At the PBEsol level, the (11-20) surface of Mg4CdTe5 [R3m] (6.8 Å film) shows a theoretical band gap of 2.07 eV.

At the r2SCAN level, Zr2MoW3O16 [P1] (remark: doubtful) shows a hole mass (harmonic mean over directions) of 2.511 m_e.

At the r2SCAN+rVV10 level, Mn replacing Mg in MgRu2Ge2 [I4/mmm] (1 out of 5) shows a density of states within about 0.4 eV of the Fermi level of 0.357 states/eV per atom, a spin polarisation near the Fermi level of -7.78 %, a net spin moment of the cell of 4.926 μB and a largest spin moment on one atom of 4.636 μB.

At the r2SCAN+rVV10 level, B replacing C (next to 3 Ta and 3 W) in TaWMo2C4 [P3m1] (1 out of 16) shows a substitution energy of 1.25 eV.